When Pd on Zr's site in ZrC (space group Fm-3m) (rich limits set by the pure elements or spontaneous vacancies, ignoring other compounds) is calculated with r²SCAN (remark: not checked against measurements), the defect formation energy of dissolved Pd, Zr-rich chemical potentials, bulk Pd reference is 4.58 eV and the defect formation energy of dissolved Pd, C-rich chemical potentials, bulk Pd reference is 3.44 eV.

We ran HSE06 on P on C's site next to interstitial C in 4H-SiC (space group P63mc) (on the hexagonal site of C, net spin 0 μB at charge +1 and 1 μB at charge 0) (remark: may be a broken-symmetry spin state; it has rearranged away from the named sites; such values missed their lab check) and found that its relaxation energy in charge state +1, from the equilibrium geometry of charge state 0 is 1.19 eV, its S (q = +1, from the q = 0 geometry) is 28, its ħω_eff, charge state q = +1, along the +1/0 configuration coordinate is 40 meV, its relaxation energy in charge state 0, from the equilibrium geometry of charge state +1 is 0.60 eV, its S (q = 0, from the q = +1 geometry) is 11 and its ħω_eff, charge state q = 0, along the +1/0 configuration coordinate is 52 meV.

When a surface O atom (bonded to H and 2 Ti; 0.8 Å below the adsorbate-free surface's top heavy atom) beside intact adsorbed BuPO3H2 on hydroxylated anatase TiO2(001), with 4.7 terminal OH per nm² (coverage 0.78 per nm²) is calculated with PBEsol ΔSCF on r²SCAN+rVV10 geometries (remark: its lab check passed, but had no case like this; the real surface's full reconstruction is left out), the O 1s core ionization energy (relative to the vacuum level of the surface with no adsorbate, calibrated using one experimental peak) is 536.77 eV and the O 1s BE shift from the substrate signal is 1.09 eV.

When the reaction Zr* + 4 F* + 3 CH3COOH(g) → ZrF(CH3COO)3(g) + 3 HF(g) at the added Zr atom (originally bonded to 6 F) on β-ZrF4(100) with one ZrF4 adunit (cell area 1.54 nm²) is calculated with r²SCAN+rVV10 (remark: this method missed its lab check on which materials etch), the overall reaction energy per removed atom is 2.25 eV.

We ran LAK on r²SCAN geometries on 4H-SiC (space group P6₃mc) with 1.56% of the C atoms replaced by Mg (7.6×10²⁰ cm⁻³) (dopants neutral and periodically repeated, site with 4 Si nearest neighbours (hexagonal), cell held at the undoped r2SCAN lattice, Wyckoff site symmetry m, SOC off) (remark: not checked against measurements; another form is close in energy, and other methods may prefer it) and found that its fraction of the conduction band edge state on magnesium is 0.8 % and its energy of the minority-spin conduction band edge relative to the majority-spin edge is 0.067 eV.

When the complex formed by Ge substituting for Si and Ti substituting for Si (Ge_Si–Ti_Si) in β-Si3N4 (charge 0, atom: N with 1 Si at 1.71 Å, 1 Ge at 1.82 Å and 1 Ti at 1.87 Å, 1.8 Å from the defect) is calculated with r²SCAN, the net Bader charge on N in the ground state is -1.83 e and the N Bader charge variation ΔQ with respect to the perfect lattice is 0.50 e.

We ran RPBE on r²SCAN geometries on Ir substituting for N (Ir_N) in V2N (space group P-31m) (most stable of the symmetry-inequivalent sites) (remark: not checked against measurements) and found that its defect formation energy of dissolved Ir, chemical potentials set by bulk Ir and N2 is 5.51 eV.

We ran r²SCAN+rVV10 on the etch step *Ga + *AsH2 + HF(g) → *Ga-F + AsH3(g) (HF turning AsH2 into AsH3; once the site has reacted with 2 HF) on bare GaAs(110) (1.35 nm² cell) and found that its zero-point energy correction to the barrier relative to the adsorbed reactant is -0.09 eV, its ZPE correction to the transition-state energy relative to the separated reactants is -0.04 eV, its zero-point vibrational energy (ZPVE) correction to the pre-reaction adsorption energy is 0.06 eV and its zero-point correction ΔE_ZPE to the energy of reaction from isolated reactants to isolated products is -0.03 eV.

We ran LAK on r²SCAN geometries on an O atom (bonded to 1 In, 2 Ga and 1 Zn; 3.05 Å from the defect) at an O vacancy (charge 0; the missing O was bonded to 1 In and 2 Zn; nearest metals Zn at 1.8 Å, In at 1.8 Å, Zn at 1.8 Å, In at 3.4 Å and In at 3.4 Å) in amorphous phase of In-Ga-Zn-O with 1:3:2 cation stoichiometry (remark: such values missed their lab check; a learned potential made the glass) and found that its oxygen-17 quadrupolar coupling C_Q is -0.96 MHz.

When an O atom (bonded to 3 In and 1 Ga; 3.13 Å from the defect) at interstitial H (charge -1; as H on metal; nearest metals In at 1.8 Å, Ga at 2.0 Å, Zn at 2.0 Å, Ga at 2.8 Å and Ga at 3.1 Å) in amorphous In-Ga-Zn oxide (In:Ga:Zn = 3:2:1) is calculated with r²SCAN (remark: not checked against measurements; a learned potential made the glass; usually not the lowest form at this charge; without the cell's charged background, about 0.2 eV higher per unit of positive charge; with the core hole its sign may differ), the O 1s binding energy shift without final-state effects, relative to the O average in the defect-free film is 0.41 eV and the ΔEB(O 1s, initial state) with respect to the same site in the defect-free cell is -0.13 eV.

We ran optB88-vdW//rev-vdW-DF2 on hydrogen transfer from adsorbed Ta(CH3O)2(NH3) to the N-terminated ε-TaN(10-11) surface to form adsorbed Ta(CH3O)2(NH2) (remark: this method puts whole depositions too far uphill) and found that its ΔrE for separately adsorbed species is -1.40 eV.

When m-phase ZrO2 (P21/c) containing yttrium at 6.25% and tungsten at 3.12% of all cations (fully relaxed Zr29Y2WO64 supercell, one special quasi-random structure) is calculated with r²SCAN+rVV10, the mass density ρ is 5.943 g/cm3 and the effective infrared-active mode frequency is 341 cm-1.

When the reaction O-AlMeCl* + N2O → O-AlCl(OMe)* + N2 (oxidant's insertion; following O-H* + AlMe2Cl → O-AlMeCl* + CH4; the grafted Al is bonded to one O and one OH of the surface) on OH-terminated α-cristobalite SiO2(101) with 4.9 OH nm⁻² as single silanols (simulation cell of area 1.63 nm²) is calculated with r²SCAN+rVV10, the ZPE correction to the activation energy relative to the adsorbed state is -0.08 eV, the zero-point energy correction to the transition-state energy relative to the separated reactants is -0.05 eV, the ΔZPE of adsorption prior to reaction is 0.03 eV and the ΔZPVE from isolated reactants to isolated products is 0.02 eV.

When a surface Cu atom (bonded to H and O; 1.0 Å below the adsorbate-free surface's top heavy atom; one of 2 alike) beside reacted SiH4 (split into SiH3 (on Cu and O) and H (on Cu)) on clean Cu2O(111) (adsorbed at a surface density of 0.81 × 10¹⁴ per cm²) is calculated with PBEsol ΔSCF on r²SCAN+rVV10 geometries (remark: its lab check passed, but had no case like this; another termination may be more stable; the surface is metastable, as it has a lower form; includes a rearrangement of the slab; other products may be lower; less sure for a transition metal in a compound), the Cu 2p3/2 BE shift from the substrate signal is 0.40 eV.

We ran LAK on r²SCAN geometries on a Ga atom (bonded to 4 O; 3.57 Å from the defect) at an O vacancy (charge 0; the missing O was bonded to 3 Ga; nearest metals Ga at 1.6 Å, Ga at 1.7 Å, Zn at 3.4 Å, Zn at 3.4 Å and Ga at 3.5 Å) in amorphous Ga-Zn oxide (Ga:Zn = 2:1) (remark: such values missed their lab check; a learned potential made the glass; includes a lasting rearrangement of the glass) and found that its ⁷¹Ga C_Q is -23.9 MHz.

We ran HSE06 ΔSCF on r²SCAN+rVV10 geometries on a Cl atom (bonded to Hf; one of 3 alike) of intact adsorbed HfCl4 on amorphous HfO2 surface with F at an areal density of 6.7 atoms/nm² (adsorbed at a surface density of 0.84 × 10¹⁴ per cm²) (remark: its lab check passed, but had no case like this; one small patch, and a learned potential made the glass; the surface is metastable, as it has a lower form; a bond of the surface opens) and found that its Cl 2p3/2 core ionization energy (relative to the vacuum level of the surface with no adsorbate, calibrated using one experimental peak) is 204.11 eV.

We ran PBEsol ΔSCF on r²SCAN+rVV10 geometries on an N atom (bonded to 2 C and Hf; one of 2 alike) of intact adsorbed Hf(NMe2)4 on clean Pt(111) (adsorbed at a surface density of 0.94 × 10¹⁴ per cm²) (remark: its lab check passed, but had no case like this) and found that its N 1s core-level binding energy relative to EF (calibrated against one experimental peak) is 397.56 eV.

When Mn substituting for Ge (Mn_Ge) in quartz-type GeO2 is calculated with r²SCAN with HSE06 band edges (remark: such peaks were too low in GaN; this method missed its lab check on levels), the Eem (radiative e⁻ capture, initial charge +1) is 1.86 eV.

We ran transition-state theory on rev-vdW-DF2//r²SCAN+rVV10 on the etch step SOCl2(g) → 2 Cl (each on 1 W) + SO (on 1 O) (SOCl2 breaking its S-Cl bond) on bare m-WO3(001) surface (cell area 1.08 nm²) (remark: not checked against measurements) and found that its log10 of the rate of passing over the activation barrier in s⁻¹ per available site, gas reactant at 1 Torr, 25 °C is -1.7, its log10 of the rate of passing over the activation barrier in s⁻¹ per available site, gas reactant at 1 Torr, 250 °C is -1.0, its log10 of the rate of passing over the activation barrier in s⁻¹ per available site, gas reactant at 1 Torr, 600 °C is -0.4, its log10 of the unimolecular rate constant in s⁻¹ at 25 °C, adsorbed state to transition state is 2.6, its log10 of the unimolecular rate constant in s⁻¹ at 250 °C, adsorbed state to transition state is 6.5 and its log10 of the unimolecular rate constant in s⁻¹ at 600 °C, adsorbed state to transition state is 8.7.

We ran PBEsol on r²SCAN geometries on Ta substituting for W (Ta_W) in WC (space group P-6m2) (remark: not checked against measurements) and found that its dissolution energy of Ta with elemental bulk Ta and W as reference states is -0.11 eV.

We ran harmonic transition-state theory on rev-vdW-DF2 on the elementary step AlClI* → AlCl* + I* on D0₂₃-type ZrAl3(110) with Al termination (remark: this method missed its lab check on barriers) and found that its log10 of the rate constant of the forward reaction in s⁻¹ at 200 °C is 11.2, its log10 of the rate constant of the forward reaction in s⁻¹ at 300 °C is 11.5, its log10 of the rate constant of the forward reaction in s⁻¹ at 400 °C is 11.6 and its log10 kb (s⁻¹ per site, unit coverages) at 300 °C is 11.5.

We ran r²SCAN on solute Ni at the coherent Rh(111)/Ru(0001) heterointerface (in place of rhodium at 1.1 Å from the interface, solute coverage of one atom per 0.75 nm², 1 surface cells matched to 1, twisted by 0°, ruthenium under -0.6% and -0.6% strain) (remark: not checked against measurements; an idealized interface, with no sites tried inside the Ru) and found that its solute binding energy relative to a substitutional site in bulk Rh, negative if bound is 0.12 eV.

We ran r²SCAN on barium-doped Hf0.5Zr0.5O2 in the polar Pca2_1 phase, Ba on 6.25% of cation sites with compensating V_O on 3.12% of O sites ((001)-oriented film at 0% biaxial strain, single Hf15Zr15Ba2O62 special quasirandom structure, lowest unconstrained polarization-switching path found for 32 formula units) (remark: not checked against measurements) and found that its energy barrier for polarization reversal is 29.4 meV per formula unit.

When the gas-phase ion-pair formation e⁻ + YPhCl2 → YPhCl⁺ + Cl⁻ + e⁻ is calculated with r²SCAN-D4//ωB97X-D3(BJ) (remark: not checked against measurements), the thermodynamic threshold energy at 0 K is 7.52 eV.

We ran PBEsol + harmonic transition-state theory on rescaled r²SCAN geometries and vibrations on O_i migration in WN (space group Pm-3m) (ground state O on a N site with the N atom pushed out, 1 bar each of H2O and H2, dilute limit, no compound formation) (remark: not checked against measurements; the lowest interstitial has a host atom off its site, which may take a high barrier to reach; in the undisturbed crystal it would dissolve less, bind to vacancies much more strongly and perhaps move faster; one hop wasn't confirmed by a DFT saddle, so a barrier may be higher; a lower path may have been missed; reaching this path from the most stable site may cost more) and found that its log10 permeability in atoms/(m·s) at 100 °C is -61.7, its log10 permeability in atoms/(m·s) at 400 °C is -25.2 and its log10 permeability in atoms/(m·s) at 800 °C is -8.1.

We ran r²SCAN+rVV10 on the rock-salt phase of AlN containing 8.33 at.% Ti (cation basis) and 8.33 at.% C (anion basis) (fully relaxed Al44Ti4C4N44 supercell, one special quasi-random structure) (remark: this method missed its lab check) and found that its energy above the wurtzite phase is 251.1 meV per formula unit.

We ran HSE06-D3(BJ)//r²SCAN+rVV10 on the etch step XeF2(g) → F (on 1 C) + XeF (on 1 C) (XeF2 breaking its Xe-F bond) on unterminated diamond(100) (2×1) with symmetric surface dimers (in-plane cell area of 1.01 nm²) (remark: not checked against measurements; r2SCAN+rVV10's magnetism here may be an artefact) and found that its E_act (adsorbed reactants → TS) is 0.27 eV, its transition-state energy relative to the separated reactants is -0.05 eV, its reverse activation energy is 2.76 eV and its overall barrier height (largest energy of any state relative to any preceding state) is 0.27 eV.

When an O atom (bonded to 1 In and 3 Zn; 3.37 Å from the defect) at an O vacancy holding two H (charge 0; as two H on metals; the missing O was bonded to 2 In and 1 Zn; nearest metals Zn at 1.8 Å, In at 1.9 Å, In at 2.4 Å, In at 3.1 Å and Zn at 3.6 Å) in amorphous In-Zn oxide (In:Zn = 1:2) is calculated with LAK on r²SCAN geometries (remark: such values missed their lab check; a learned potential made the glass), the oxygen-17 quadrupolar coupling C_Q is 2.12 MHz.

We ran harmonic transition-state theory on rev-vdW-DF2 on AlH(CH3)2(ads) → AlH(CH3)(ads) + CH3(ads) on IrAl(110) (Al/Ir termination, Al precoverage 3.9 nm⁻²) (A = 1.02 nm²) (remark: this method missed its lab check on clean surfaces' barriers; the saddle is mainly another motion than the bond's breaking) and found that its common logarithm of the reaction probability per molecule striking the surface from the gas at 300 °C is 0.0.

We ran r²SCAN on r²SCAN+rVV10 geometries on a surface Si atom (bonded to 3 Si, and to Pt of the adsorbate; 0.2 Å below the adsorbate-free surface's top heavy atom) beside intact adsorbed Pt(MeCp)Me3 on clean Si(100)-p(2×2) surface with asymmetric dimers (adsorbed at a surface density of 0.85 × 10¹⁴ per cm²) (remark: partly dissociated, with a bond stretched by over 18%; at best metastable, as a reacted form is lower) and found that its net Bader charge of the silicon atom in the ground state is 0.74 e and its Si Bader charge (core-hole state, incl. hole charge) is -0.74 e.

When the pre-reaction complex for the gas-phase abstraction reaction Ta(CH3)3Cl2 + OH → Ta(CH2)(CH3)2Cl2 + H2O (doublet state) is calculated with ωB97M-V//ωB97X-D3(BJ) (remark: not checked against measurements), the enthalpy relative to the separated reactants at 298 K is -198.4 kJ/mol.

When the complex formed by N substituting for O and a H interstitial defect (N_O–H_i) in hexagonal La2O3 (charge +1, spin 1/2, on the O site with 6 La at a mean 2.73 Å, about C1 symmetry, nucleus: La with 6 O at 2.27 to 2.69 Å, 1 H at 2.52 Å and 1 N at 2.92 Å, 2.92 Å from the atom with the most spin) is calculated with r²SCAN on HSE06 geometries (remark: this charge is never the stable one; the isotropic part lacks core polarization), the ¹³⁹La isotropic hyperfine coupling constant is 11.3 MHz and the axial component T of the ¹³⁹La A-tensor (A∥ = a_iso + 2T) is 18.7 MHz.